{"formula": "InGaZnO4 in the amorphous phase", "case": "O atom (bonded to 2 In, 1 Ga and 1 Zn; to 1 In, 1 Ga and 1 Zn without the defect; 3.89 Å from the defect) at an O vacancy (charge +2; the missing O was bonded to 2 Ga and 1 Zn; nearest metals Ga at 2.1 Å, Zn at 2.2 Å, Ga at 2.6 Å, Zn at 3.0 Å and In at 3.2 Å)", "xc": "HSE06 on r²SCAN geometries", "remark": "such values missed their lab check; a learned potential made the glass", "¹⁷O NMR quadrupolar coupling parameter C_Q [MHz]": -4.07}